{"compound": "Sc2ZrCo intermetallic", "space_group": "Pnma", "system": "(031) facet, NM calculation", "method": "r²SCAN", "workfunction [eV]": 3.64}
{"compound": "Ba3Fe2O6 (barium iron oxide)", "space_group": "I4/mmm", "method": "r2SCAN, for its lowest face", "surface energy [J/m²]": 0.43, "surface ionization energy [eV]": 3.27}
{"compound": "Cu2In2Se3S", "space_group": "C2", "method": "r2SCAN+rVV10", "E_f [eV/atom]": -0.56}
{"compound": "BaSr3Ag4", "space_group": "Pm", "system": "(10-1) surface", "method": "r²SCAN", "specific surface energy [J/m²]": 0.53}